{"compound": "AgGa3Al", "space_group": "No. 51", "method": "r²SCAN", "Al 3p PDOS per atom integrated over occupied states": 1.9, "barycentre of the filled part of the Al 3p band referenced to the Fermi energy [eV]": -4.65}
{"compound": "La2MoCrC3", "space_group": "No. 8", "method": "r²SCAN", "La 5d PDOS per atom integrated over occupied states": 2.1, "La 4f PDOS per atom integrated over occupied states": 0.2, "barycentre of the filled part of the La 4f band referenced to the Fermi energy [eV]": -1.95, "Mo 4d PDOS per atom integrated over occupied states": 4.9, "Cr 3d PDOS per atom integrated over occupied states": 4.9, "barycentre of the filled part of the Cr 3d band referenced to the Fermi energy [eV]": -2.39}
{"compound": "AgAu6Al", "space_group": "No. 123", "method": "r²SCAN", "Ag 4d PDOS per atom integrated over occupied states": 9.9, "barycentre of the filled part of the Ag 4d band referenced to the Fermi energy [eV]": -4.62, "Au 5d PDOS per atom integrated over occupied states": 9.7, "barycentre of the filled part of the Au 5d band referenced to the Fermi energy [eV]": -4.76, "Al 3p PDOS per atom integrated over occupied states": 2.5, "barycentre of the filled part of the Al 3p band referenced to the Fermi energy [eV]": -4.57}
{"compound": "YSc(AsO4)2", "space_group": "No. 119", "method": "r²SCAN", "As 4p PDOS per atom integrated over occupied states": 1.2, "occupied As 4p band center relative to the valence band maximum [eV]": -4.46, "O 2p PDOS per atom integrated over occupied states": 4.9, "occupied O 2p band center relative to the valence band maximum [eV]": -2.08}
{"compound": "Tl2MgVF6", "space_group": "No. 225", "method": "r2SCAN+U", "Tl 6s PDOS per atom integrated over occupied states": 1.9, "occupied Tl 6s band center relative to the valence band maximum [eV]": -4.52, "Tl 6p PDOS per atom integrated over occupied states": 0.5, "occupied Tl 6p band center relative to the valence band maximum [eV]": -6.12, "V 3d PDOS per atom integrated over occupied states": 3.4, "occupied V 3d band center relative to the valence band maximum [eV]": -0.68}
{"compound": "Cr2TaTe6", "space_group": "No. 12", "method": "r2SCAN+rVV10", "Cr 3d PDOS per atom integrated over occupied states": 4.9, "barycentre of the filled part of the Cr 3d band referenced to the Fermi energy [eV]": -1.94, "Ta 5d PDOS per atom integrated over occupied states": 3.9, "barycentre of the filled part of the Ta 5d band referenced to the Fermi energy [eV]": -2.87, "Te 5s PDOS per atom integrated over occupied states": 1.8, "barycentre of the filled part of the Te 5s band referenced to the Fermi energy [eV]": -11.07}
{"compound": "RbAg2CuBr4", "space_group": "No. 31", "method": "r2SCAN+rVV10", "Rb 4p PDOS per atom integrated over occupied states": 6.0, "occupied Rb 4p band center relative to the valence band maximum [eV]": -10.93, "Ag 4d PDOS per atom integrated over occupied states": 9.9, "occupied Ag 4d band center relative to the valence band maximum [eV]": -3.37, "Cu 3d PDOS per atom integrated over occupied states": 9.9, "occupied Cu 3d band center relative to the valence band maximum [eV]": -0.69}
{"compound": "YAu4In3", "space_group": "No. 166", "method": "r²SCAN", "Y 4d PDOS per atom integrated over occupied states": 2.2, "barycentre of the filled part of the Y 4d band referenced to the Fermi energy [eV]": -2.78, "Au 5d PDOS per atom integrated over occupied states": 9.6, "barycentre of the filled part of the Au 5d band referenced to the Fermi energy [eV]": -4.94, "In 5s PDOS per atom integrated over occupied states": 1.3, "barycentre of the filled part of the In 5s band referenced to the Fermi energy [eV]": -5.76}
{"compound": "K3FeTe2O9", "space_group": "No. 164", "method": "r2SCAN+U", "Te 5p PDOS per atom integrated over occupied states": 1.3, "barycentre of the filled part of the Te 5p band referenced to the Fermi energy [eV]": -5.86, "O 2p PDOS per atom integrated over occupied states": 5.1, "barycentre of the filled part of the O 2p band referenced to the Fermi energy [eV]": -2.35}
{"compound": "MgTiPd4Zn2", "space_group": "No. 123", "method": "r²SCAN", "Ti 3d PDOS per atom integrated over occupied states": 2.8, "barycentre of the filled part of the Ti 3d band referenced to the Fermi energy [eV]": -2.39, "Pd 4d PDOS per atom integrated over occupied states": 9.5, "barycentre of the filled part of the Pd 4d band referenced to the Fermi energy [eV]": -3.57, "Zn 3d PDOS per atom integrated over occupied states": 10, "barycentre of the filled part of the Zn 3d band referenced to the Fermi energy [eV]": -7.41}
{"compound": "TiPd2Cu", "space_group": "No. 59", "method": "r²SCAN", "Ti 3d PDOS per atom integrated over occupied states": 2.8, "barycentre of the filled part of the Ti 3d band referenced to the Fermi energy [eV]": -2.34, "Pd 4d PDOS per atom integrated over occupied states": 9.3, "barycentre of the filled part of the Pd 4d band referenced to the Fermi energy [eV]": -3.61, "Cu 3d PDOS per atom integrated over occupied states": 9.7, "barycentre of the filled part of the Cu 3d band referenced to the Fermi energy [eV]": -2.92}
{"compound": "FrCu3SeS", "space_group": "P3m1", "method": "r2SCAN+rVV10", "Cu 3d PDOS per atom integrated over occupied states": 9.7, "occupied Cu 3d band center relative to the valence band maximum [eV]": -2.11, "Se 4p PDOS per atom integrated over occupied states": 4.9, "occupied Se 4p band center relative to the valence band maximum [eV]": -3.08, "S 3p PDOS per atom integrated over occupied states": 5.0, "occupied S 3p band center relative to the valence band maximum [eV]": -3.51}
{"compound": "Cu2SnS3", "space_group": "No. 44", "method": "r²SCAN", "Cu 3d PDOS per atom integrated over occupied states": 9.7, "barycentre of the filled part of the Cu 3d band referenced to the Fermi energy [eV]": -2.29, "Sn 5s PDOS per atom integrated over occupied states": 1.3, "barycentre of the filled part of the Sn 5s band referenced to the Fermi energy [eV]": -9.13, "Sn 5p PDOS per atom integrated over occupied states": 1.9, "S 3p PDOS per atom integrated over occupied states": 4.8}
{"compound": "ScAuZn", "space_group": "P-6m2", "method": "r²SCAN", "Sc 3d PDOS per atom integrated over occupied states": 2.0, "barycentre of the filled part of the Sc 3d band referenced to the Fermi energy [eV]": -2.02, "Au 5d PDOS per atom integrated over occupied states": 9.6, "barycentre of the filled part of the Au 5d band referenced to the Fermi energy [eV]": -5.01, "Zn 3d PDOS per atom integrated over occupied states": 10, "barycentre of the filled part of the Zn 3d band referenced to the Fermi energy [eV]": -7.42}
{"compound": "CsFeTiSe3", "space_group": "P21/m", "method": "r2SCAN+rVV10", "Se 4p PDOS per atom integrated over occupied states": 4.8, "barycentre of the filled part of the Se 4p band referenced to the Fermi energy [eV]": -3.51}
{"compound": "NiIr2Ge3", "space_group": "No. 167", "method": "r²SCAN", "Ni 3d PDOS per atom integrated over occupied states": 8.9, "barycentre of the filled part of the Ni 3d band referenced to the Fermi energy [eV]": -1.99, "Ir 5d PDOS per atom integrated over occupied states": 8.1, "barycentre of the filled part of the Ir 5d band referenced to the Fermi energy [eV]": -3.29, "Ge 4s PDOS per atom integrated over occupied states": 1.5, "barycentre of the filled part of the Ge 4s band referenced to the Fermi energy [eV]": -9.25}
{"compound": "NiGaGe", "space_group": "No. 216", "method": "r²SCAN", "Ge 4s PDOS per atom integrated over occupied states": 1.3, "barycentre of the filled part of the Ge 4s band referenced to the Fermi energy [eV]": -8.94, "Ge 4p PDOS per atom integrated over occupied states": 2.8, "barycentre of the filled part of the Ge 4p band referenced to the Fermi energy [eV]": -3.95}
{"compound": "Ga2SbS4", "space_group": "No. 126", "method": "r²SCAN", "Ga 4s PDOS per atom integrated over occupied states": 0.9, "occupied Ga 4s band center relative to the valence band maximum [eV]": -7.43, "Ga 4p PDOS per atom integrated over occupied states": 1.6, "Sb 5s PDOS per atom integrated over occupied states": 1.9, "occupied Sb 5s band center relative to the valence band maximum [eV]": -7.63, "Sb 5p PDOS per atom integrated over occupied states": 2.5}
{"compound": "Cr3IrB3", "space_group": "No. 63", "method": "r²SCAN", "Cr 3d PDOS per atom integrated over occupied states": 5.0, "barycentre of the filled part of the Cr 3d band referenced to the Fermi energy [eV]": -2.56, "Ir 5d PDOS per atom integrated over occupied states": 7.8, "barycentre of the filled part of the Ir 5d band referenced to the Fermi energy [eV]": -4.50, "B 2p PDOS per atom integrated over occupied states": 2.6, "barycentre of the filled part of the B 2p band referenced to the Fermi energy [eV]": -5.31}
{"compound": "Ba2SrPt4Sb3", "space_group": "No. 115", "method": "r2SCAN+rVV10", "Ba 5p PDOS per atom integrated over occupied states": 6.0, "barycentre of the filled part of the Ba 5p band referenced to the Fermi energy [eV]": -13.71, "Pt 5d PDOS per atom integrated over occupied states": 9.3, "barycentre of the filled part of the Pt 5d band referenced to the Fermi energy [eV]": -3.23, "Sb 5s PDOS per atom integrated over occupied states": 1.7, "barycentre of the filled part of the Sb 5s band referenced to the Fermi energy [eV]": -9.95}
{"compound": "C26H24Br2CuN4O8", "space_group": "P-1", "method": "r2SCAN+rVV10", "C 2p PDOS per atom integrated over occupied states": 2.6, "occupied C 2p band center relative to the valence band maximum [eV]": -5.43, "O 2p PDOS per atom integrated over occupied states": 4.8, "occupied O 2p band center relative to the valence band maximum [eV]": -3.70, "Br 4p PDOS per atom integrated over occupied states": 5.0, "occupied Br 4p band center relative to the valence band maximum [eV]": -2.62}
{"compound": "LaAlTeO6", "space_group": "No. 163", "method": "r²SCAN", "Te 5s PDOS per atom integrated over occupied states": 0.7, "occupied Te 5s band center relative to the valence band maximum [eV]": -8.64, "Te 5p PDOS per atom integrated over occupied states": 1.3, "occupied Te 5p band center relative to the valence band maximum [eV]": -4.78, "O 2p PDOS per atom integrated over occupied states": 5.0, "occupied O 2p band center relative to the valence band maximum [eV]": -1.90}
{"compound": "CsSnPS4", "space_group": "No. 62", "method": "r2SCAN+rVV10", "S 3p PDOS per atom integrated over occupied states": 4.6, "occupied S 3p band center relative to the valence band maximum [eV]": -2.62}
{"compound": "NaBr7", "space_group": "No. 2", "method": "r2SCAN+rVV10", "Br 4p PDOS per atom integrated over occupied states": 5.1, "occupied Br 4p band center relative to the valence band maximum [eV]": -2.16}